Simulation summary

Bi$_2$Ge$_2$AsTe$_5$ (R$\bar{3}$m, rhombohedral) / r2SCAN+D4 / ρ 7.10 g/cm3 / formation energy with respect to competing phases 64 meV atom⁻¹ / total DOS at the Fermi energy 0.04 per eV per atom
Cs$_2$AgVS$_4$ (Fddd, orthorhombic) / HSE / calculated E$_g$ (direct) 2.59 eV
K$_6$Sb$_7$As$_7$ (P3, trigonal) / GGA-PBE / ΔH$_f$ -0.30 eV/atom
ScCrF$_5$ (C2/c, monoclinic) / r²SCAN / atomic volume 14.8 Å³ per atom